SiN (space group Cmc21)
functional: r²SCAN, with polar phonons by Feynman's polaron
mass of the electrons' large polaron: 0.760 mₑ
mass of the holes' large polaron: 0.711 mₑ